Task: estimate the r²SCAN+U+rVV10 result for MoAg₂RbBr₈ (space group P1̄, no. 2).
Answer: Rb 4p electron count per atom (filled states) 6.0, occupied Rb 4p band center relative to the Fermi level -9.70 eV, Ag 4d electron count per atom (filled states) 9.8, occupied Ag 4d band center relative to the Fermi level -2.86 eV, Mo 4d electron count per atom (filled states) 4.6 and occupied Mo 4d band center relative to the Fermi level -2.92 eV

Q: What does r2SCAN give for PtPdLa (space group Imma, no. 74)?
A: The Pt 5d electron count per atom (filled states) is 8.9 and the occupied Pt 5d band center relative to the Fermi level is -3.45 eV.

Task: estimate the r2SCAN result for Sn₄AgNi₃Y₂ (space group P4̄m2, no. 115).
Answer: Sn 5s electron count per atom (filled states) 1.4, occupied Sn 5s band center relative to the Fermi level -8.01 eV, Sn 5p electron count per atom (filled states) 3.0 and occupied Sn 5p band center relative to the Fermi level -3.23 eV

Q: What does r²SCAN+rVV10 give for RbNaPa2S5 (space group I4/mcm)?
A: The Rb 4p electron count per atom (filled states) is 6.0, the occupied Rb 4p band center relative to the Fermi level is -12.23 eV, the Pa 6d electron count per atom (filled states) is 2.5, the Pa 5f electron count per atom (filled states) is 1.7, the occupied Pa 5f band center relative to the Fermi level is -1.96 eV and the S 3p electron count per atom (filled states) is 4.6.

Q: What does r²SCAN+rVV10 give for C₄H₄N₂O₃ (space group P2₁/c, no. 14)?
A: The N 2p electron count per atom (filled states) is 3.9 and the centroid of the occupied N 2p PDOS (E_VBM = 0) is -5.92 eV.

Q: What does r2SCAN give for Ga₄CuPd₂Sr (space group R3̄m, no. 166)?
A: The Ga 4p electron count per atom (filled states) is 2.3 and the occupied Ga 4p band center relative to the Fermi level is -3.37 eV.

Task: estimate the r2SCAN result for Y2RhPt5 (space group Pbam).
Answer: Y 4d electron count per atom (filled states) 2.2, occupied Y 4d band center relative to the Fermi level -3.25 eV, Rh 4d electron count per atom (filled states) 8.3, occupied Rh 4d band center relative to the Fermi level -1.99 eV, Pt 5d electron count per atom (filled states) 9.0 and occupied Pt 5d band center relative to the Fermi level -3.12 eV

Q: What does r²SCAN+rVV10 give for RhLa₆Br₁₀ (space group P1̄, no. 2)?
A: The Br 4p electron count per atom (filled states) is 5.3 and the centroid of the occupied Br 4p PDOS (E_VBM = 0) is -5.19 eV.

Task: estimate the r2SCAN result for ZnCuMg₁₄ (space group P6̄m2, no. 187).
Answer: Cu 3d electron count per atom (filled states) 9.9, occupied Cu 3d band center relative to the Fermi level -2.85 eV, Zn 3d electron count per atom (filled states) 10 and occupied Zn 3d band center relative to the Fermi level -7.41 eV

Q: What does r2SCAN give for AgPtSr (space group P2₁/c, no. 14)?
A: The Pt 5d electron count per atom (filled states) is 9.4, the occupied Pt 5d band center relative to the Fermi level is -2.67 eV, the Ag 4d electron count per atom (filled states) is 9.9 and the occupied Ag 4d band center relative to the Fermi level is -4.71 eV.

Q: What does r2SCAN give for Pb₃La₅As (space group P6₃/mcm, no. 193)?
A: The La 5d electron count per atom (filled states) is 1.9, the La 4f electron count per atom (filled states) is 0.1, the occupied La 4f band center relative to the Fermi level is -1.16 eV, the Pb 6s electron count per atom (filled states) is 1.5, the occupied Pb 6s band center relative to the Fermi level is -8.16 eV and the Pb 6p electron count per atom (filled states) is 3.0.

Q: What does r2SCAN give for ordered Ni₃Sn₀.₂Ge₀.₈ (space group P4/mmm, no. 123)?
A: The Ge 4s electron count per atom (filled states) is 1.5, the occupied Ge 4s band center relative to the Fermi level is -9.79 eV, the Ge 4p electron count per atom (filled states) is 3.0 and the occupied Ge 4p band center relative to the Fermi level is -4.94 eV.